First-principles data

With PBEsol, we obtain for GaIn$_3$Sb$_2$P$_2$ (Cmm2, no. 35) (at 3 GPa) a frequency of the lowest Γ-point optical mode (negative values denote imaginary frequencies) of 38.23 1/cm.